Q: What does PET-OMat-S (machine-learned potential) give for the ordered RuGe₀.₅Si₀.₅ (110) surface (space group P4/mmm) (film 4.2 angstroms in thickness)?
A: The surface energy per unit area is 1.5 J/m2.

Task: estimate the PET-OMat-S (machine-learned potential) result for a neutral O monovacancy (V_O) in rutile SnO₂ (supercell size: 24 atoms, chemical potential limit: Sn-rich).
Answer: defect formation energy 1.5 eV

Task: estimate the DFT-PBE result for a neutral Te monovacancy (V_Te) (next to 3 Sb) in a sheet of ordered BiSbSe₁.₅Te₁.₅ (20 atoms/cell) (remark: doubtful).
Answer: VBM depth below vacuum 4.9 eV

Q: What does rev-vdW-DF2 give for a Bi-for-Se substitution (Bi_Se) (next to 1 Pt and 2 Sn) in SnPtSe₄ (space group P2/m) (1 out of 16)?
A: The lattice constant a is 5.435 Å, the length of lattice vector b is 3.865 Å, the c-axis lattice parameter is 6.709 Å, the average bond length at the dopant site (3 nearest neighbors) is 2.951 Å and the lattice volume change on a per-atom basis is 0.685 %.

Q: What does DFT-PBE give for ordered Ba₀.₇₅Ca₀.₂₅TiO₃ (space group Im3̄m)?
A: The formation energy per atom is -3.1 eV atom⁻¹.

Task: estimate the PBE+D3(BJ) result for Sb substituting for Se (site 2 of 7) in W4Se7Te (space group P3m1) (1 in 21).
Answer: lattice constant a 3.306 Å, c-axis lattice parameter 25.95 Å, average bond length at the dopant site (3 nearest neighbors) 2.756 Å and lattice volume change on a per-atom basis 0.449 %

Task: estimate the DFT-PBE result for a neutral Te monovacancy (V_Te) (site 3 of 3) in ordered W₀.₅Mo₀.₅Se₀.₅Te₁.₅ (space group P3m1) (24 atoms/cell).
Answer: computed widest DOS gap near the Fermi level E_F 0.321 eV and computed gap between the highest occupied and lowest unoccupied levels 0.272 eV

Task: estimate the DFT-PBE result for Ti₂Rh₅Cu₂Al₅ (space group P4mm) (remark: doubtful).
Answer: maximum local spin moment 0.310 Bohr magnetons

Task: estimate the AM05 result for a (101̄1)-oriented slab of Ni₃S₂ (with a thickness of about 12 Å).
Answer: computed VBM–CBM gap 0.0 eV

Task: estimate the HSE06@PBE result for a 2D form of Bi₂S₃.
Answer: conduction band minimum below the vacuum level 4.2 eV

Task: estimate the WC result for the PdBiSb (001) surface (space group P1̄) (film 6.3 angstroms in thickness).
Answer: average DOS within approximately ±0.2 eV of the Fermi level 0.507 states/eV per atom

Q: What does DFT-PBEsol give for the CoPd (100) surface (space group Pmmn) (film 9.2 angstroms in thickness)?
A: The average DOS within approximately ±0.2 eV of the Fermi level is 1.075 states/eV per atom, the spin polarization ratio near the Fermi energy is -69.00 % and the maximum local spin moment is 2.037 Bohr magnetons.

Q: What does DFT-PBE give for In2SbAs (space group P-4m2)?
A: The maximum zone-centre vibrational frequency of the computational cell is 186.6 1/cm and the mixing energy relative to InAs and InSb in the F4̄3m structure is 20.91 meV per atom.

Q: What does revPBE give for a Re-for-Mo substitution (Re_Mo) in MoRu₂Al (space group Fm3̄m) (1 out of 8) (remark: doubtful: it includes the strain energy of another functional's geometry)?
A: The substitutional energy is 0.8 eV.

Q: What does DFT-PBEsol give for a neutral Sb vacancy (site 2 of 2) in In3AsSb2 (space group Imm2) (under -0.75% of biaxial strain in the (100) plane ({110} on the underlying cubic axes), 30-atom cell)?
A: The computed gap between the highest occupied and lowest unoccupied levels is 0.000 eV.

Q: What does WC give for a (001)-oriented slab of TiAu₂ (~13 Å thick, outermost Au replaced by Hg)?
A: The computed VBM–CBM gap is 0.0 eV.